[HSE06] Mg2Ir2Ga (space group P4/mbm), neutral missing Ga atom (VGa), 40 atoms per supercell, pure elements as reference (remark: doubtful: it includes the strain energy of another functional's geometry): defect formation energy = 4.33 eV
[r2SCAN+rVV10] VMn2Se3 (space group Pm) (remark: doubtful: it relaxed to a cell whose proportions differ from the given one's by over 8%): largest spin moment on one atom = 4.085 μB
[rev-vdW-DF2] AlIn2Se3 (space group P1), sheet, 1 layer: electron affinity = 4.33 eV
[WC] Ti2Nb3N5 (space group C2/m), (001) surface plane, film 19.4 angstroms in thickness: work function = 2.97 eV
[LDA] WN2 (space group P6422), (11-20) surface plane, film 12.6 angstroms in thickness: work function = 5.30 eV
[TM] K2MnI5 (space group I4mm): net moment = 0.50 μB per atom
[rev-vdW-DF2] ZrPdSn (space group Pnma): density of states within about 0.4 eV of the Fermi level = 0.675 states/eV per atom
[mBEEF] Y2Pd6B (space group R-3m): density of states within about 0.2 eV of the Fermi level = 0.389 states/eV per atom
[SG4] In3GaP4 (space group R3m), Si substituting for P (site 4 of 8), 1 in 24: calculated gap between filled and empty levels = 0.000 eV
[HSE06] SrNiF4, (010) slab, slab thickness of about 7 Å, indexed in the ordered cell, F atoms nearest the surface replaced with H: net moment = 0.33 μB per atom
[HSE06] ScInGa2O6 (space group Cm), neutral missing Ga atom (VGa) (4-fold site), 30-atom supercell: mean outward shift of the defect site's first shell of neighbours = 0.252 Å, largest shift of a host atom = 0.965 Å
[HSE06] HgZn5Te6 (space group P-4m2), neutral missing Zn atom (VZn) (site 2 of 3), 24 atoms per supercell, pure elements as reference (remark: doubtful: it includes the strain energy of another functional's geometry): defect formation energy = 3.17 eV
[WC] high-pressure clinoenstatite (MgSiO3) (space group C2/c), Pb substituting for Si, 25% Pb (remark: doubtful): calculated widest gap near the Fermi level = 2.573 eV [observed: undoped MgSiO3 (enstatite, Pbca): band gap 8.8 eV (300 K, normal-incidence specular reflectance)]
[PET-OMat-S (machine-learned potential)] AgHg2GaSe2S2 (space group Fmm2): transverse speed of sound in a polycrystal = 1.620 km/s, elastic Debye temperature = 182.2 K
[MACE-MPA-0 (machine-learned potential)] MgNi6AsP3 (space group Amm2): bulk modulus = 143 GPa
[BLYP] Y3Zn11 (space group C2/m), neutral interstitial O (O_i), 28-atom supercell: density of states within about 0.4 eV of the Fermi level = 0.416 states/eV per atom
[r2SCAN] Mo2Ga2C (space group P63/mmc), O substituting for C, 12.5% O: lattice constant a = 3.000 Å, lattice constant c = 18.29 Å, mean distance from the doped site to its 6 nearest neighbours = 2.210 Å, change in volume per atom = -1.135 %
[PBEsol] MgYIr4 (space group F-43m): bulk modulus = 216 GPa
[PBEsol+D3(BJ)] CdGePAs (space group Cc) (remark: doubtful: the gap is so narrow that the bands may be inverted): hole mass (harmonic mean over directions) = 0.053 m_e
[r2SCAN] Ti3Mo3Ru7 (space group R3m), Hf incorporated on the Mo sublattice (HfMo) (next to 4 Mo and 12 Ru), 1 of 12 replaced: density of states within about 0.4 eV of the Fermi level = 1.117 states/eV per atom
[HISS] Ag2HgGeS3Te (space group Cm), (010) surface, 12.0 Å film: electron affinity = 4.49 eV
[rev-vdW-DF2] La2Ru2Al (space group Immm), (100) surface plane, film 8.0 angstroms in thickness (remark: doubtful: it includes the strain energy of another functional's geometry): surface energy = 1.30 J/m²
[PBEsol] Ni4Zn (space group I4/m): volume = 10.8 Å³ per atom
[PET-OMat-S (machine-learned potential)] TaSn2 (space group I4/mcm): elastic constant C44 = 39.19 GPa, Poisson's ratio (Hill average) = 0.262, longitudinal speed of sound in a polycrystal = 3.931 km/s, transverse speed of sound in a polycrystal = 2.232 km/s, elastic Debye temperature = 260.4 K